Simulation summary

1. Sn3BiSbSe6 (space group P312): r²SCAN calculated band gap E$_g$ 0.00 eV
2. CoNiGa$_2$ (space group P4/mmm): rSCAN (remark: doubtful: it includes the strain energy of another functional's geometry) ΔH$_f$ -0.32 eV per atom
3. tantalum monocarbide (space group P-62m): rSCAN N(E) within ~0.4 eV of E$_F$ 0.503 states/eV per atom
4. AuAgCl$_6$ (space group R-3): PBEsol volume per atom 23.6 Å³/atom
5. MgB$_2$C$_2$ (space group Pnnm): HSE06 lattice parameter a 4.607 Å, cell length b 7.223 Å, length of lattice vector c 2.759 Å, mass density 2.530 g/cm^3, avg. NN distance r$_{NN}$ 1.717 Å
6. PtPd (space group P-6m2): PET-MAD-S 1.6 (machine-learned potential) volume per atom 15.2 Å³/atom
7. CaZnSi$_2$N$_4$ (space group I-4): WC (remark: doubtful: it includes the strain energy of another functional's geometry) ΔH$_f$ -1.01 eV per atom
8. discandium carbide (space group P-3m1): optPBE-vdW N(E) within ~0.2 eV of E$_F$ 0.916 states/eV per atom, mean Fermi speed 1.999 10⁵ m/s
9. D019 Mn$_3$Ge, (11-20) plane strained biaxially by +2.4%: HSE06 calculated band gap E$_g$ 0.00 eV; vs experiment: unstrained Mn3Ge (phase not stated): band gap 0 eV (a metal, no gap)
10. Sc2SeO (space group R-3m): r²SCAN mass density 5.006 g/cm^3, avg. NN distance r$_{NN}$ 2.395 Å, average distance from O to its 6 nearest neighbors 2.287 Å
11. Ti$_2$ZnSn (space group P4/mmm): rMS-RPBEl ΔH$_f$ -0.23 eV per atom
12. Nb3Pd2 (space group I4/mmm), +1.5% biaxial strain in the (001) plane: r²SCAN volume per atom 16.8 Å³/atom